Simulation summary

formula & case & functional & remark & configuration-coordinate difference ΔQ between the q = +5 and q = +4 equilibrium geometries [amu^½ Å] & largest shift in atomic position between the relaxed +5 and +4 charge states [angstrom] \\
\hline
B4 zinc(II) oxide & As-on-O substitution (AsO), spin state with total moment 0 μB for defect charge +5 and 1 μB for defect charge +4, metastable form of the defect at charge +5 & DFT-HSE06 & it has rearranged away from the named sites; one charge is never the lowest (negative U); the same atoms are lower as another defect; an unsure charge correction & 12.22 & 1.14 \\